- α-Al2O3 (R-3c), vacancy of O next to a vacancy of O, charge +1, spin 1/2, about Ci symmetry, nucleus: O with 4 Al at 1.87 to 1.96 Å, 3.22 Å from the atom with the most spin, mean of 2 alike: HSE06 ¹⁷O hyperfine coupling (Axx + Ayy + Azz)/3 -14.7 MHz, A_dip(¹⁷O) (A∥ = A_iso + 2A_dip) -2.92 MHz, ¹⁷O NQCC 2.88 MHz, η 0.27, Voronoi spin population of the atom 0.023 electrons, s contribution to the site's PAW-sphere spin magnetisation 0.002 electrons
- TiN(111) with a mixed O/OH termination (O:OH = 2:1) filling all sites of the next N layer, N atom (bonded to O, and to 3 Ti of the surface) of intact adsorbed NO, surface coverage 1.08 nm⁻²: r2SCAN ΔSCF on r2SCAN+rVV10 geometries (remark: not checked against measurements; an idealized termination; a bond of the surface opens) shift in N 1s core ionisation energy (binding energy plus adsorbate-free surface work function) relative to nitrogen attached to 3 H in NH₃ gas -4.44 eV, N 1s BE shift due to initial-state effects, relative to N with bonds to 3 H in NH₃ vapor, with the adsorbate-free surface's WF added 0.61 eV, final-state (FS) term of the N 1s CLS (ref. N bound to 3 H in NH₃ gas, adsorbate-free surface WF added) -5.05 eV
- reactant complex of the gas-phase reaction Al(CH3CH(CH3)O)(CH3)2 + SiH(OSiH3)3 → AlH(CH3CH(CH3)O)(CH3) + Si(CH3)(OSiH3)3, singlet; second reactant: a molecular model of a hydride; surface modeled: silica: r2SCAN-D4//ωB97X-D3(BJ) (remark: not checked against measurements) enthalpy at 298 K with respect to the infinitely separated reactants -95.1 kJ/mol
- wurtzite gallium(III) nitride, Si incorporated on the N sublattice (SiN), spin state with total moment 1 μB for defect charge +2 and 2 μB for defect charge +1, metastable form of the defect at charge +2: DD-r2SCAN (remark: one charge is never the lowest (negative U); the same atoms are lower as another defect; such values missed their lab check) full width at half maximum of the emission band at 0 K for electron capture at charge +2 0.32 eV